First-principles data

formula & space group & method & result \\
\hline
V$_{3}$Fe$_{2}$Ru$_{2}$ & #166 & r2SCAN meta-GGA & net magnetization 0.38 T; Fermi-level spin polarization 2 % \\
SrMnF$_{6}$ & #166 & r2SCAN+U & net magnetization 0.35 T \\
NaPu2Cl6 & P42/mnm & r2SCAN+rVV10 & net magnetization 0.48 T \\
Sr$_{2}$CeNpS$_{6}$ & #14 & r2SCAN+rVV10 & net magnetization 0.13 T \\